DFT results

amorphous InGaZnO4, O atom (bonded to 2 In, 1 Ga and 1 Zn; 3.63 Å from the defect) at an O vacancy (charge 0; the missing O was bonded to 3 In and 1 Ga; nearest metals Ga at 1.8 Å, In at 2.0 Å, In at 2.3 Å, In at 2.6 Å and Ga at 3.6 Å) by DFT-r2SCAN (remark: not checked against measurements; a learned potential made the glass; it may ionize in a larger cell; with the core hole its sign may differ) -> initial-state O 1s core-level binding energy shift relative to the O average in the defect-free film 0.02 eV, initial-state ΔBE(O 1s) vs. the same atom without the defect 0.07 eV